[HSE06 hybrid DFT] Pd6SiZn in I4/mmm, (100) slab, 8.1 Å thick film: WF = 4.79 eV
[r2SCAN meta-GGA] HfSiTa, thin film exposing the (001) face, ≈7-Å-thick layer with the outermost Hf substituted by Ti, indices in the ordered crystal's lattice basis: WF = 3.74 eV
[MVS] AuSn4Sb2 in C2/m, (100) surface, 17.8 Å film: WF = 4.46 eV
[HISS] Ni2SbSn, thin film exposing the (010) face, ≈10-Å-thick layer with the outermost Sn substituted by In, indices in the ordered crystal's lattice basis: WF = 4.39 eV
[DFT (PBEsol)] CuGe4Ni2 in R-3m, (0001) slab, 16.2 Å thick film: WF = 4.39 eV
[r2SCAN meta-GGA] AlCo5 in P-62m, (10-10) slab, 7.4 Å thick film: WF = 4.53 eV
[PBEsol+SOC] hexagonal Pt3U, (0001) slab, 5.0 Å thick film (remark: doubtful): WF = 4.60 eV
[r²SCAN+rVV10] Co3Mo in Pmmn, (100) slab, 4.0 Å thick film (remark: doubtful): WF = 5.04 eV
[DFT-LDA] Hf3S4Se4V in Pm, 2D sheet, 2-layer-thick film: WF = 5.88 eV
[HSE06 hybrid DFT] MoPt4 in I4/m, (100) surface, 12.4 Å film: WF = 5.25 eV
[DFT (PBEsol)] BaN3V in Cmcm, (100) slab, 6.4 Å thick film (remark: doubtful: the cells may differ in a second way, such as a distortion that only some of them made, so their differences needn't come from the stated change): WF = 2.96 eV
[HSE06 hybrid DFT] CuHfZn in P-62m, (10-10) slab, 17.5 Å thick film: WF = 3.90 eV
[HSE06 hybrid DFT] Al2GaNi4Y in R-3m, (11-20) slab, 8.0 Å thick film: WF = 4.30 eV
[HSE06 hybrid DFT] AsSb2Sn3 in I4/mmm, (001) slab, 17.9 Å thick film (remark: doubtful): WF = 4.33 eV
[WC] Au3In5Sb in Imm2, (010) slab, 20.9 Å thick film: WF = 4.20 eV
[HSE06 hybrid DFT] C3HfZr2, thin film exposing the (10-10) face, film thickness ~11 Å, {211}-oriented with respect to the parent cubic axes: WF = 3.54 eV